Computed values

Within TM, trigonal Sc$_3$C$_2$ [P$\bar{3}$m1] is found to have a density of states within about 0.2 eV of the Fermi level of 0.570 states/eV per atom.
Within PBEsol, tetragonal ordered W$_{2.5}$Mo$_{0.5}$Si [P$\bar{4}$m2] is found to have a density of states within about 0.2 eV of the Fermi level of 0.438 states/eV per atom, a shear modulus (Hill average) of 147.7 GPa, a Young's modulus (Hill average) of 379.2 GPa, an elastic constant C11 of 553.8 GPa, an elastic constant C12 of 159.4 GPa and an elastic constant C13 of 162.9 GPa.
cubic MgSr$_3$N [Pm$\bar{3}$m] was studied in WC, where its density of states within about 0.2 eV of the Fermi level equals 0.763 states/eV per atom.
tetragonal Au$_3$AsTe$_4$ [I$\bar{4}$2m] (+0.75% biaxial strain in the (001) plane) was studied in v2-sregTM, where its density of states within about 0.2 eV of the Fermi level equals 0.440 states/eV per atom.
Within rev-vdW-DF2, tetragonal PdTiZr [P4/nmm] (+0.8% biaxial strain in the (001) plane) is found to have a density of states within about 0.2 eV of the Fermi level of 0.806 states/eV per atom, an energy relative to the unstrained cell of 0.573 meV/atom and a mean in-plane stress, positive in tension of 0.936 GPa.
Within AM05, tetragonal Zn$_2$Ru$_4$TiGe [P4/mmm] is found to have a density of states within about 0.2 eV of the Fermi level of 0.919 states/eV per atom.
Within HISS, CaCu4P2 [R-3m] (+1% biaxial strain in the (0001) plane, other dimensions held) is found to have a density of states within about 0.2 eV of the Fermi level of 0.060 states/eV per atom, an energy relative to the unstrained cell of 2.310 meV/atom and a mean in-plane stress, positive in tension of 2.505 GPa.
rhombohedral Sb$_2$B$_3$P$_4$As [R3m] was studied in LDA, where its density of states within about 0.2 eV of the Fermi level equals 0.286 states/eV per atom.
tetragonal PtCuW$_2$ [P4/mmm] was studied in SOGGA (remark: doubtful), where its density of states within about 0.2 eV of the Fermi level equals 0.796 states/eV per atom and its mean Fermi velocity equals 3.680 10⁵ m/s.
cubic ordered Sn$_{0.5}$Ge$_{0.5}$ [F$\bar{4}$3m] (-2.25% biaxial strain in the (110) plane) was studied in rSCAN, where its density of states within about 0.2 eV of the Fermi level equals 0.017 states/eV per atom, its energy relative to the unstrained cell equals 11.81 meV/atom and its mean in-plane stress, positive in tension equals -2.859 GPa.
Within HSE12s, HfGaAs [P4/nmm] is found to have a density of states within about 0.2 eV of the Fermi level of 0.514 states/eV per atom.
Within TM, tetragonal InCu$_3$ [I4/mmm] is found to have a density of states within about 0.2 eV of the Fermi level of 0.274 states/eV per atom and a mean Fermi velocity of 12.21 10⁵ m/s.
Within HSE06, tetragonal AlRu$_3$Ti$_2$ [P4/mmm] is found to have a density of states within about 0.2 eV of the Fermi level of 0.311 states/eV per atom.
rhombohedral GaIn$_4$AsSb$_4$ [R3m] was studied in SCAN, where its density of states within about 0.2 eV of the Fermi level equals 0.044 states/eV per atom.
Within PBEsol+SOC, Heusler Co$_2$MnSb is found to have a density of states within about 0.2 eV of the Fermi level of 0.596 states/eV per atom, a largest spin moment on one atom of 3.434 μB and a largest orbital moment on one atom, in size of 0.049 μB.
trigonal Ti$_2$VSiC$_4$ [P3m1] was studied in TM (remark: doubtful: the cell isn't fully relaxed), where its density of states within about 0.2 eV of the Fermi level equals 0.404 states/eV per atom.
Within HSE06, orthorhombic WTa$_2$CB$_2$ [Amm2] is found to have a density of states within about 0.2 eV of the Fermi level of 0.416 states/eV per atom.
TiPd2 [I4/mmm] (-1% uniaxial strain along [001]) was studied in r2SCAN, where its density of states within about 0.2 eV of the Fermi level equals 0.648 states/eV per atom, its mean Fermi velocity equals 3.277 10⁵ m/s, its energy relative to the unstrained cell equals 0.629 meV/atom and its uniaxial stress, positive in tension equals -1.425 GPa.
Within PBEsol, W2SiGe [Cmmm] (on the lattice of Ti2SiGe) is found to have a density of states within about 0.2 eV of the Fermi level of 0.779 states/eV per atom and a mean Fermi velocity of 5.366 10⁵ m/s.
tetragonal AuNiAg$_4$ [P4/mmm] (on the lattice of Rh4NiAu) was studied in AM05+SOC, where its density of states within about 0.2 eV of the Fermi level equals 0.395 states/eV per atom.
Within AM05, tetragonal AuLaSb$_2$ [P4/nmm] (on the lattice of LaCoSb2) is found to have a density of states within about 0.2 eV of the Fermi level of 0.347 states/eV per atom.
In2GaP2Bi [Cm] was studied in PBEsol, where its density of states within about 0.2 eV of the Fermi level equals 0.069 states/eV per atom, its shear modulus (Hill average) equals 25.40 GPa, its Young's modulus (Hill average) equals 66.24 GPa, its Poisson's ratio (Hill average) equals 0.304, its longitudinal speed of sound in a polycrystal equals 3.925 km/s and its transverse speed of sound in a polycrystal equals 2.082 km/s.
Within HSE06, tetragonal V$_2$HfN [P4/nmm] (on the lattice of TiV2N) is found to have a density of states within about 0.2 eV of the Fermi level of 0.626 states/eV per atom.
ScZrRu2 [Fm-3m] was studied in AM05, where its density of states within about 0.2 eV of the Fermi level equals 0.420 states/eV per atom and its mean Fermi velocity equals 6.690 10⁵ m/s.